Calculated properties

* Si(110) surface with each topmost Si atom bonded to one H atom, etch step (*Si)(*SiH)2SiF + HF(g) + HF(g) → (*Si)(*SiH)SiF2 + *SiH2 + HF(g) (HF breaking the Si-Si chain bond, with a second HF as the proton's relay), 1.25 nm² cell: HSE06-D3(BJ)//r2SCAN+rVV10 (remark: its k-points omit Γ, so the gap may be too wide) calculated energy gap Eg of the thin slab with its surface states prior to the reaction 2.51 eV, E_HOMO − E_vac of the slab before reaction -5.69 eV, position of the slab's lowest empty level prior to reaction, with the vacuum level set to zero -3.18 eV, calculated thin-slab energy gap at the reaction saddle point, taking surface states into account 2.26 eV, calculated Eg (thin slab with surface states, after the step, any gaseous product desorbed) 2.49 eV, highest occupied energy level of the slab relative to vacuum after the reaction step and removal of any gaseous product -5.75 eV
* amorphous SiO2 with 4.1 F per nm², etch step (*O)2SiF2 + HF(g) + HF(g) → (*O)SiF3 + *OH + HF(g) (HF breaking the Si-O back bond, with a second HF as the proton's relay), at the Si that starts bonded to F at 1.56, F at 1.58, O at 1.60 and O at 1.61 Å, whose 1.61 Å bond breaks, 1.45 nm² cell: HSE06-D3(BJ)//r2SCAN+rVV10 (remark: one edge is a state of the slab's back; one patch of a glass that a learned potential made; one site of one small amorphous model; the surface is metastable, as it has a lower form) calculated energy gap Eg of the thin slab with its surface states prior to the reaction 7.63 eV, E_HOMO − E_vac of the slab before reaction -9.82 eV, position of the slab's lowest empty level prior to reaction, with the vacuum level set to zero -2.19 eV, calculated thin-slab energy gap at the reaction saddle point, taking surface states into account 7.62 eV, calculated Eg (thin slab with surface states, after the step, any gaseous product desorbed) 7.63 eV, highest occupied energy level of the slab relative to vacuum after the reaction step and removal of any gaseous product -9.71 eV
* a-Si3N4 surface model with 4.3 NH2 sites and 4.3 NH sites per nm², etch step (*N)3Si(NH2) + HF(g) → (*N)2SiF(NH2) + *NH (HF breaking the Si-N back bond), at the Si that starts bonded to N at 1.72, N at 1.75, N at 1.77 and N at 1.77 Å, whose 1.77 Å bond breaks, 1.16 nm² cell: HSE06-D3(BJ)//r2SCAN+rVV10 (remark: one patch of a glass that a learned potential made; one site of one small amorphous model; the saddle covers only a later part of the step; the surface is metastable, as it has a lower form) calculated thin-slab energy gap at the reaction saddle point, taking surface states into account 4.56 eV